Calculated properties

Crystal, Symmetry, Theory, Remark, Formation energy [eV/atom]
LaCuSe3, "R-3c, rhombohedral", MACE-MPA-0 (machine-learned potential), -, -0.99
C14H12N2O4, P-1, DFT (r2SCAN), doubtful: it includes the strain energy of another functional's geometry, -0.30